| Crystal | System | Functional | Remark | Ground-state multiplicity |
|---|---|---|---|---|
| gaseous RhH(OH)Cl3 | - | ωB97M-V//ωB97X-D3(BJ) | a species has a lower, rearranged form | 3 |
| gaseous Co(EtCp)F⁻ | anion of: (ethylcyclopentadienyl)fluorocobalt | ωB97M-V//ωB97X-D3(BJ) | - | 3 |
| gaseous V(SiH3)Cl3 | - | ωB97M-V//ωB97X-D3(BJ) | - | 2 |
| gaseous IrO(acac)(cod) | acac: acetylacetonate, cod: 1,5-cyclooctadiene | ωB97M-V//ωB97X-D3(BJ) | - | 3 |
| gaseous Ni(tmeda)F2 | tmeda: tetramethylethylenediamine | ωB97M-V//ωB97X-D3(BJ) | - | 3 |
| gaseous Mo(HCOO)Br3 | - | ωB97M-V//ωB97X-D3(BJ) | - | 3 |
| gaseous Co(acac)(C4H6)⁺ | cation of: (acetylacetonato)(butadiene)cobalt | ωB97M-V//ωB97X-D3(BJ) | a ground state's spin is unsure | 4 |
| gaseous Cu(acac)(py)⁺ | cation of: (acetylacetonato)(pyridine)copper | ωB97M-V//ωB97X-D3(BJ) | - | 2 |